{"compound": "Tl2SiF6", "space_group": "Fm-3m", "system": "neutral F vacancy, 36-atom cell", "method": "DFT (PBE)", "net spin moment of the cell [μB]": 1, "largest spin moment on one atom [μB]": 0.530}